[r2SCAN+rVV10] AgBCl4 (P-42c): electron mass (in the ab plane) = 0.50 m_e, electron mass (along c) = 0.43 m_e